DFT results

Calculations on trigonal Na₂SO₃ [P3̄, trigonal] (element: S, hole: whole) with r2SCAN, with a whole hole yield an energy of the first inflection in the sulfur K-edge XANES in the full core-hole (FCH) approximation of 2477.4 eV, a position of the first S K-edge XANES peak (full core hole) of 2477.9 eV, a X-ray absorption cross section at the first maximum of the sulfur K edge in the full-core-hole approximation of 0.739 Mb and a position of the sulfur K-edge absorption maximum in the full core-hole (FCH) approximation of 2477.9 eV.